With r2SCAN, we obtain for CaGe2NbO7 [C2, No. 5] an electrons per atom (filled shells, Ge 4s) of 0.5, a band centre from the valence band top (filled shells, Ge 4s) of -10.42 eV, an electrons per atom (filled shells, Ge 4p) of 1.0, a band centre from the valence band top (filled shells, Ge 4p) of -7.36 eV, an electrons per atom (filled shells, Nb 4d) of 2.8 and a band centre from the valence band top (filled shells, Nb 4d) of -5.07 eV.